Simulation summary

compound, space group, system, functional, remark, result
LaYSc2Cu4O8, C2/m, -, MACE-MPA-0 (machine-learned potential), -, volume 15.2 Å³/atom
NbW2MoB4, "Amm2, #38", -, LAK, -, "near-Fermi-level density of states (DOS, window half-width ≈ 0.4 eV) 0.356 states/eV per atom"
Ti6NO2, P-31m, "(11-20) surface, 7.7 Å film", r2SCAN, -, work function Φ 3.51 eV
CoAlO4, Cmmm, -, PBEsol, -, volume 8.8 Å³/atom
AcScO3, R-3c, "neutral Ac vacancy, 40-atom cell", HSE06, -, computed largest energy gap near the Fermi level 5.126 eV; computed energy gap between occupied and unoccupied states 0.043 eV; total spin moment per cell 3 μ_B; highest spin moment of any atom 0.536 μ_B
ordered Si0.5Ge8.5C, "Pm, #6", far pair, LDA, -, "near-Fermi-level density of states (DOS, window half-width ≈ 0.4 eV) 0.085 states/eV per atom"
Sr2Au3Al6, "P31m, #157", -, HSE12s, -, "near-Fermi-level density of states (DOS, window half-width ≈ 0.4 eV) 0.353 states/eV per atom"
Ba5Ag(110) slab, "P4/mmm, #123", 5.9 Å film, PET-MAD-S 1.6 (machine-learned potential), -, surface energy γ 0.31 J m⁻²
SrZrPd2(110) slab, "P4/mmm, #123", 4.8 Å film, HISS, -, work function Φ 2.86 eV
LiCa2NSe, "P4/mmm, #123", "neutral point defect V_N, 40-atom cell, from the pure elements", HSE06, doubtful: it includes the strain energy of another functional's geometry, energy of formation 3.45 eV
TiSn2S6, -, 2D sheet, LDA, -, electron affinity χ 6.52 eV
rock-salt ZrC, -, "point defect Ga_Zr, 1 in 16", r2SCAN, -, ΔE_sub 5.98 eV